DFT results

* N_O near the a-HfO2/a-InGaZn4O7 interface, 0.7 Å into the amorphous HfO2 from interface 2, at a site bonded to 3 Hf: HISS (remark: one site in one model; a metastable level in HSE06; includes a wider rearrangement of the stack; not converged with the cell's size; the same calculation in HSE06 missed its lab check) (+2/+1) charge transition level above the a-InGaZn4O7 VBM 2.82 eV
* interstitial C near the interface of amorphous Al2O3 on amorphous InGaZn4O7, 0.1 Å into the amorphous Al2O3 from interface 2, bonded to 2 O + 1 Zn at charge +3, bonded to 1 Ga + 1 O + 1 Zn at charge 0: HSE06 (remark: one site in one model; the glass itself may hold the carrier; includes a wider rearrangement of the stack; the defect moves or rebonds away from this site; this method missed its lab check) (+3/+2) charge transition level above the a-InGaZn4O7 VBM 0.56 eV, energy from the +3/+2 transition level up to the amorphous InGaZn4O7 CBM 1.92 eV, (+3/+2) charge transition level above the a-Al2O3 VBM 0.65 eV, energy from the +3/+2 transition level up to the amorphous Al2O3 CBM 4.78 eV